Calculations on dissociation of adsorbed SiHI3 into SiI3* and H* on Si-terminated CoSi2(111) with harmonic transition-state theory on optB88-vdW//rev-vdW-DF2 (remark: the same calculation in rev-vdW-DF2 missed its lab check on barriers; the saddle is mainly another motion than the bond's breaking) yield a log₁₀ of the forward rate constant kf (s⁻¹) at 200 °C of 9.3, a log₁₀ of the forward rate constant kf (s⁻¹) at 300 °C of 9.9, a log₁₀ of the forward rate constant kf (s⁻¹) at 400 °C of 10.4, a log10 of the reverse rate constant in s⁻¹ at 300 °C, per site at unit coverages of 1.2 and a log10 of the reaction probability per gas-surface collision at 300 °C of -0.9.

With harmonic transition-state theory on r2SCAN+rVV10//rev-vdW-DF2, we obtain for the reaction Ir(acac)(CO)2* + H* → Ir(CO)2* + Hacac* on Si-terminated IrSi(011) (axes b < a < c) (Hacac: acetylacetone (enol), acac: acetylacetonate) (remark: the same calculation in rev-vdW-DF2 missed its lab check on barriers; only an estimate, as no saddle converged) a lg(kf/s⁻¹) at 200 °C, site-normalised, unit coverages of -1.6, a lg(kf/s⁻¹) at 300 °C, site-normalised, unit coverages of 1.1, a lg(kf/s⁻¹) at 400 °C, site-normalised, unit coverages of 3.0 and a log10 of the reverse rate constant in s⁻¹ at 300 °C, per site at unit coverages of -4.7.

With harmonic transition-state theory on RPBE//rev-vdW-DF2, we obtain for the reaction of surface-bound NH3 with one iodine adatom that leaves NH2 and HI adsorbed on the Mo/N-terminated (001) face of beta-phase Mo2N (remark: the program warned about an electronic state) a lg(kf/s⁻¹) at 200 °C, site-normalised, unit coverages of -9.8, a lg(kf/s⁻¹) at 300 °C, site-normalised, unit coverages of -5.9 and a lg(kf/s⁻¹) at 400 °C, site-normalised, unit coverages of -3.2.

With harmonic transition-state theory on optB88-vdW//rev-vdW-DF2, we obtain for the elementary step SiFN(CH3)2* → N(CH3)2* + SiF* on NiSi(111) with mixed Ni/Si termination (remark: the same calculation in rev-vdW-DF2 missed its lab check on barriers; the surface itself rearranges) a log₁₀ of the forward rate constant kf (s⁻¹) at 200 °C of 7.7, a log₁₀ of the forward rate constant kf (s⁻¹) at 300 °C of 8.7 and a log₁₀ of the forward rate constant kf (s⁻¹) at 400 °C of 9.4.

Calculations on the reaction Al(C2H5)2(Cp)* → Al(C2H5)(Cp)* + C2H5* on Al-terminated Al3Ti(110) with harmonic transition-state theory on rev-vdW-DF2 (remark: this method missed its lab check on barriers; the barrier may be far too high, as the path may not begin at the reactant's lowest pose; the saddle is mainly another motion than the bond's breaking) yield a log₁₀ of the forward rate constant kf (s⁻¹) at 200 °C of 6.8, a log₁₀ of the forward rate constant kf (s⁻¹) at 300 °C of 8.0, a log₁₀ of the forward rate constant kf (s⁻¹) at 400 °C of 8.8, a log10 of the reverse rate constant in s⁻¹ at 300 °C, per site at unit coverages of 4.2 and a log10 of the reaction probability per gas-surface collision at 300 °C of -1.3.

Calculations on CHNH2* dissociation into CNH2* and H* on the Si-terminated C49-TiSi2(021) surface (a < c < b) with harmonic transition-state theory on r2SCAN+rVV10//rev-vdW-DF2 (remark: the same calculation in rev-vdW-DF2 missed its lab check on barriers) yield a log₁₀ of the forward rate constant kf (s⁻¹) at 200 °C of 4.3, a log₁₀ of the forward rate constant kf (s⁻¹) at 300 °C of 5.9, a log₁₀ of the forward rate constant kf (s⁻¹) at 400 °C of 7.0 and a log10 of the reverse rate constant in s⁻¹ at 300 °C, per site at unit coverages of 5.4.

Calculations on the reaction Ru(CH2CHCH2)2(cod)* + O* → Ru(CH2CHCH2)(CH2CCH2)(cod)* + OH* on Ru(0001) (cod: 1,5-cyclooctadiene) with harmonic transition-state theory on r2SCAN+rVV10//rev-vdW-DF2 (remark: the same calculation in rev-vdW-DF2 missed its lab check on barriers) yield a lg(kf/s⁻¹) at 200 °C, site-normalised, unit coverages of -0.7, a lg(kf/s⁻¹) at 300 °C, site-normalised, unit coverages of 1.7 and a lg(kf/s⁻¹) at 400 °C, site-normalised, unit coverages of 3.5.

Calculations on cyclo[CH(SiH2)CHCHCHCH]_ads → Cp_ads + SiH2_ads on the Si-terminated (011) facet of RhSi (MnP prototype, cell axes b < a < c) with harmonic transition-state theory on RPBE//rev-vdW-DF2 yield a log₁₀ of the forward rate constant kf (s⁻¹) at 200 °C of 6.9, a log₁₀ of the forward rate constant kf (s⁻¹) at 300 °C of 8.2, a log₁₀ of the forward rate constant kf (s⁻¹) at 400 °C of 9.1 and a log10 of the reverse rate constant in s⁻¹ at 300 °C, per site at unit coverages of 9.5.